compound, system, functional, remark, result
the gas-phase addition RuOF4 + HI → Ru(OH)F4I, -, transition-state theory with Eckart tunneling on PBE0-D3(BJ)//ωB97X-D3(BJ), "not checked against measurements; spin-contaminated; needs a change of spin, so may be far slower; may be far slower at low pressure; a path in another spin may be far faster", "log₁₀ k∞ at 100 °C (singlet PES, k∞ in cm³ molec⁻¹ s⁻¹) -27.3; log₁₀ k∞ at 200 °C (singlet PES, k∞ in cm³ molec⁻¹ s⁻¹) -24.4; log₁₀ k∞ at 300 °C (singlet PES, k∞ in cm³ molec⁻¹ s⁻¹) -22.4; log₁₀ k∞ at 400 °C (singlet PES, k∞ in cm³ molec⁻¹ s⁻¹) -21.0"
non-crystalline Ga-Zn oxide of metal composition Ga:Zn = 2:1, "O atom (bonded to 3 Ga; 3.63 Å from the defect) at interstitial H (charge +1; as a hydroxyl; nearest metals Ga at 2.4 Å, Zn at 2.4 Å, Ga at 2.6 Å, Ga at 3.1 Å and Ga at 3.3 Å)", r²SCAN, such values missed their lab check; a learned potential made the glass, ¹⁷O quadrupolar coupling constant C_Q 5.50 MHz; quadrupolar asymmetry 0.36
non-crystalline Ga-Zn oxide of metal composition Ga:Zn = 1:5, "Zn atom (bonded to 4 O; 2.33 Å from the defect) at interstitial H (charge -1; as a hydroxyl; nearest metals Zn at 2.2 Å, Zn at 2.3 Å, Zn at 2.3 Å, Zn at 2.4 Å and Zn at 2.5 Å)", LAK on r2SCAN geometries, "such values missed their lab check; a learned potential made the glass; it may ionize in a larger cell; metals trap two of the electrons, and in HSE06 such forms are almost never as stable as charge +1", ⁶⁷Zn quadrupolar coupling constant C_Q 37.7 MHz
clean gold (111) surface, "ordered monolayer of the phosphonic acid C12H11O3P (R-PO(OH)2 → RPO3H* + ½ H2, R = biphenyl-4-yl), 3.92 molecules per nm², 2 per cell", rev-vdW-DF2, this kind of calculation missed its lab check; without the herringbone reconstruction, "monolayer thickness (top atom of the uncoated surface to top atom of the molecules, excluding H) 10.6 Å"